Q: What does PBE give for tetragonal TaNbO5 [I4mm]?
A: The computed band gap is 1.35 eV.

Q: What does PET-OMat-S+D3(BJ) (machine-learned potential) give for trigonal SnPtS4 [P3m1] (-1.6% uniaxial strain along [11-20])?
A: The energy relative to the unstrained cell is 2.304 meV/atom and the uniaxial stress, positive in tension is -2.257 GPa.

Q: What does r2SCAN give for orthorhombic Sc2InN3 [Immm] (-3.6% uniaxial strain along [100]) (remark: without LO-TO splitting)?
A: The highest zone-center phonon frequency is 594 cm-1.

Q: What does PBE+D3(BJ) give for rhombohedral InGaCdO4 [R3m] (+4.5% shear strain between [1-100] and [11-20])?
A: The hole mass (harmonic mean over directions) is 0.886 m_e, the energy relative to the unstrained cell is 3.269 meV/atom and the shear stress is 1.768 GPa.

Q: What does LDA give for rhombohedral ordered InTe0.5Se0.5 [R3m]?
A: The formation energy is -0.39 eV/atom.

Task: estimate the PBE result for rhombohedral ordered Ga0.4Al0.6P0.6As0.4 [R3m] (-1.5% biaxial strain in the (0001) plane).
Answer: volume 21.4 Å³/atom

Q: What does B3LYP give for FeTeSe [Pmn21]?
A: The computed band gap is 1.79 eV.

Q: What does PBEsol give for ZrTiNb4Si12 [P2]?
A: The volume is 14.6 Å³/atom.